Computed values

Task: estimate the PBEsol on HSE06 geometries result for Ga on Al's site next to N on O's site in α-Al2O3 in R-3c (charge 0, spin 1/2, about C1 symmetry, nucleus: O with 4 Al at 1.86 to 1.97 Å, 2.83 Å from the atom with the most spin).
Answer: ¹⁷O isotropic hyperfine coupling constant -2.17 MHz, anisotropic ¹⁷O hyperfine coupling constant b (A∥ = a + 2b) -3.13 MHz, ¹⁷O quadrupole coupling constant 2.23 MHz and Voronoi spin population of the atom 0.017 electrons